Compound; Symmetry; Theory; V/N [A^3/atom]
cubic quadruple perovskite Mn7HgO12; -; r2SCAN meta-GGA; 10
NaTeO2Cl; Cmcm; r2SCAN+U; 17
C5H2N3Cl; P1, triclinic; r2SCAN+D4; 13
AuCuLi2Te2; P-4m2, tetragonal; r2SCAN meta-GGA; 22